crystal, case, method, minimum Ga–Sb bond length [Å], longest Ga-Sb bond distance [Å]
bare GaSb(110), surface Ga atom (bonded to 3 Sb; 0.8 Å below the surface's top heavy atom; one of 6 alike), r²SCAN+rVV10, 2.61, 2.63